DFT results

HgCdO2 [C2/m] by r2SCAN shifted to the HSE06 gap → calculated onset above band gap 0.62 eV, onset of direct absorption at 10 per μm 3.95 eV, direct absorption at 589 nm 0.19 per μm, efficiency of an ideal solar cell 0.5 μm thick by direct absorption 11.0 %
NaTiVS4 [Cm] by r2SCAN shifted to the HSE06 gap → calculated onset above band gap 0.04 eV, onset of direct absorption at 10 per μm 1.13 eV, direct absorption at 589 nm 37 per μm, efficiency of an ideal solar cell 0.5 μm thick by direct absorption 31.0 %
Bi6GeSe10 [R-3m] by r2SCAN+rVV10 shifted to the HSE06 gap → calculated onset above band gap 0.45 eV, onset of direct absorption at 10 per μm 1.74 eV, direct absorption at 589 nm 29 per μm, efficiency of an ideal solar cell 0.5 μm thick by direct absorption 20.6 %
silver chromium diselenide (AgCrSe2) [R3m] by r2SCAN shifted to the HSE06 gap → calculated onset above band gap 0.77 eV, onset of direct absorption at 10 per μm 1.66 eV, direct absorption at 589 nm 29 per μm, efficiency of an ideal solar cell 0.5 μm thick by direct absorption 10.9 %